Mg3HfZr2Ir3In3 in Imm2, #44 was studied in HSE06, where its computed bandgap energy equals 1.1 eV.